[r2SCAN+rVV10] LaB3O6 (C2/c): magnetic moment = 0.00 μ_B/atom
[r2SCAN+rVV10] Y2FeS4 (No. 62): maximum local magnetic moment = 3.45 μ_B, J_s = 0.00 T, E(lowest non-FM order) − E(FM) = -8 meV per magnetic atom